Calculated properties

* tetragonal Cs3RbSe2 (space group P-4m2, No. 115): HSE volume 48.8 Å³/atom
* Ca2MgHgP4 (space group I-4m2): MACE-MPA-0 (machine-learned potential) volume 21.1 Å³/atom
* orthorhombic SrScAgSSe2 (space group Cmcm, No. 63): evGW@r2SCAN calculated VBM–CBM gap 2.80 eV
* Hf3Zr3PtNi (space group R3): optPBE-vdW volume 19.8 Å³/atom
* tetragonal Ti2Cr3 (space group I4/mmm, No. 139): MS-B86bl (remark: doubtful: it includes the strain energy of another functional's geometry) heat of formation 0.15 eV/atom
* orthorhombic Na2ZnBr4 (space group Cmmm, No. 65), ε_biax = +2% in the (001) plane: GGA-PBEsol strain-induced change in total energy 1.647 meV/atom, average in-plane stress (tensile positive) 0.578 GPa
* Hf2SnGeO8 (space group Cmmm): DD-RSH-CAM calculated minimum direct band gap 4.942 eV
* SrCd4Mg (space group P4/mmm): r²SCAN (remark: without LO-TO splitting) highest Γ-point phonon frequency 199 cm^-1
* orthorhombic aluminum niobate (space group P21212, No. 18), ε_biax = +0.5% in the (100) plane: SevenNet-l3i5 (machine-learned potential) strain-induced change in total energy 0.488 meV/atom, average in-plane stress (tensile positive) 1.485 GPa
* monoclinic Si2GeC3 (space group Cm, No. 8): PET-OMat-S (machine-learned potential) volume 11.0 Å³/atom
* tetragonal lithium aluminum disulfide (space group I-42d, No. 122): LDA shear modulus (VRH average) 23.02 GPa, E_VRH 60.27 GPa, elastic stiffness constant C11 73.13 GPa, elastic stiffness constant C12 35.88 GPa, elastic stiffness constant C13 46.60 GPa
* monoclinic Ce2NiGe (space group P21/m, No. 11): MACE-MPA-0 (machine-learned potential) volume 22.7 Å³/atom
* tetragonal NaBaAgTiS4 (space group I-4, No. 82): HSE volume 24.9 Å³/atom
* orthorhombic lanthanum tantalate (space group Pbca, No. 61), ε_biax = +1.2% in the (001) plane: rev-vdW-DF2 orientationally averaged effective hole mass (harmonic average) 2.179 m0
* monoclinic C10F8 (space group P21/c, No. 14): rVV10 calculated VBM–CBM gap 2.90 eV
* Ca2MnO4 (space group I4/mmm): GGA-PBEsol (remark: not the ground state) heat of formation -2.58 eV/atom